DFT results

LDA gives a neutral N-site vacancy (V_N) in In3NP2 (P3m1, No. 156) (+0.8% biaxial strain in the (0001) plane (cubic {111}), 24-atom supercell, referenced to the pure elements) (remark: doubtful: it includes the strain energy of another functional's geometry) a formation energy E_f of 0.88 eV. HSE06 gives a neutral Zr vacancy (site 2 of 2) in ZrCuGa (Imm2) (24-atom cell, from the pure elements) (remark: doubtful: it includes the strain energy of another functional's geometry) a formation energy E_f of 3.36 eV. LDA gives a neutral Ba interstitial (Ba_i) in Ba2Sr7 (P-3m1, No. 164) (36-atom supercell, Ba-rich conditions) (remark: doubtful: it includes the strain energy of another functional's geometry) a formation energy E_f of 1.82 eV. r2SCAN predicts that a neutral Au vacancy (2-fold site) in ScAuOSe (P21) (32-atom cell, from the pure elements) has a formation energy E_f of 0.78 eV. MACE-MPA-0+D3(BJ) (machine-learned potential) predicts that a neutral Zn-site vacancy (V_Zn) in CdZn2STe2 (C222, No. 21) (24-atom simulation cell, with respect to the elemental phases) has a formation energy E_f of 1.51 eV. r2SCAN gives a neutral Co vacancy (site 3 of 3) in Co7Pd (P-6m2) (24-atom cell, Co-rich) a formation energy E_f of 1.63 eV. PBEsol predicts that a neutral Fe-site vacancy (V_Fe) in BaEuFe2O5 (P4/mmm, No. 123) (36-atom simulation cell, with respect to the elemental phases) (remark: not the ground state) has a formation energy E_f of 0.99 eV. BEEF-vdW predicts that a neutral Zr-site vacancy (V_Zr) in Hf3ZrC4 (P4/mmm, No. 123) (32-atom simulation cell, with respect to the elemental phases) (remark: doubtful: it includes the strain energy of another functional's geometry) has a formation energy E_f of 8.83 eV. PBEsol gives neutral antisite Pt on the Ir sublattice (Pt_Ir) in BaIrPtGa2 (P4/nmm, No. 129) (30-atom simulation cell, with respect to the elemental phases) a formation energy E_f of -0.87 eV. r2SCAN gives neutral antisite Mg on the Au sublattice (Mg_Au) (8-fold site) in Sr3Mg4Au4 (Immm, No. 71) (33-atom simulation cell, with respect to the elemental phases) a formation energy E_f of 2.09 eV. r2SCAN predicts that a neutral Cu interstitial (Cu_i) in BaSrGa4O8 (P-31m, No. 162) (42-atom simulation cell, with respect to the elemental phases) has a formation energy E_f of 3.78 eV. HSE06 gives a neutral Nb vacancy (site 1 of 2) in Nb2WMoSi8 (Cmm2) (36-atom cell, from the pure elements) (remark: doubtful: it includes the strain energy of another functional's geometry) a formation energy E_f of 4.66 eV. PBEsol gives a neutral Cu-site vacancy (V_Cu) in Pd3AgCu2 (P4/mmm, No. 123) (24-atom simulation cell, with respect to the elemental phases) a formation energy E_f of 1.51 eV. PBEsol predicts that a neutral Ga-site vacancy (V_Ga) (site 1 of 2) in Zn3Ga2Se6 (R3, No. 146) (44-atom simulation cell, with respect to the elemental phases) has a formation energy E_f of 4.13 eV. LDA predicts that a neutral W-site vacancy (V_W) in a sheet of WMoS2Te2 (36-atom simulation cell, with respect to the elemental phases) (remark: doubtful: it includes the strain energy of another functional's geometry) has a formation energy E_f of 4.37 eV. PBEsol gives neutral antisite vanadium on the Co sublattice (next to 8 Si) in VCo3Si5 (I-4m2, No. 119) (36-atom simulation cell, with respect to the elemental phases) a formation energy E_f of 2.88 eV. SCAN+rVV10 predicts that a neutral Cs-site vacancy (V_Cs) (9-fold site) in Cs3SnPSe7 (P-1, No. 2) (24-atom simulation cell, with respect to the elemental phases) (remark: doubtful: it includes the strain energy of another functional's geometry) has a formation energy E_f of 4.05 eV. PBEsol predicts that a neutral W vacancy (site 1 of 3) in TaW5Mo6 (Immm) (24-atom cell, from the pure elements) has a formation energy E_f of 3.88 eV. r2SCAN+rVV10 predicts that a neutral Se-site vacancy (V_Se) (site 3 of 5) in ZrPt3Se5Te3 (P3m1, No. 156) (36-atom simulation cell, with respect to the elemental phases) has a formation energy E_f of 2.04 eV. r2SCAN+D3(BJ) predicts that a neutral Se-site vacancy (V_Se) (site 6 of 8) in Hf2ZrTiSe8 (P1, No. 1) (24-atom simulation cell, with respect to the elemental phases) has a formation energy E_f of 3.22 eV. optB88-vdW predicts that a neutral In vacancy in In2Se (P63/mmc) (24-atom cell, In-rich) has a formation energy E_f of 0.10 eV. HSE06 predicts that a neutral O interstitial in BaSrGeO4 (P21/m) (28-atom cell, from the pure elements) has a formation energy E_f of 0.87 eV. SevenNet-0 (machine-learned potential) gives a neutral Hf-on-Al antisite in HfFe2Al (P4/mmm) (32-atom cell, from the pure elements) a formation energy E_f of 0.14 eV. r2SCAN+SOC gives a neutral N-site vacancy (V_N) in Zr4BN3 (Pm-3m, No. 221) (32-atom simulation cell, with respect to the elemental phases) (remark: doubtful) a formation energy E_f of 3.79 eV.